Simulation summary

Q: What does HSE06 on r2SCAN geometries give for a Ga atom (bonded to 5 O; to 4 O without the defect; 3.75 Å from the defect) at an O vacancy (charge +2; the missing O was bonded to 2 Ga and 1 Zn; nearest metals Ga at 1.8 Å, Zn at 2.3 Å, Ga at 2.4 Å, Ga at 3.1 Å and Ga at 3.1 Å) in a-Ga-Zn-O (cation ratio Ga:Zn = 2:1) (remark: such values missed their lab check; a learned potential made the glass)?
A: The nuclear quadrupole coupling constant C_Q of ⁷¹Ga is 10.3 MHz.